Simulation summary

1. tantalum hemicarbide (space group P-3m1, No. 164), (01-11) slab: PBEsol surface formation energy 3.2 J/m2
2. SnTe3 (space group P2_1, No. 4), (010) slab: r2SCAN surface formation energy 0.2 J/m2
3. La3Al (space group I4/mmm, No. 139), (112) slab: PBEsol surface formation energy 0.9 J/m2
4. ZnGa5TiN7 (space group Cm, No. 8), (512) slab: r2SCAN surface formation energy 1.9 J/m2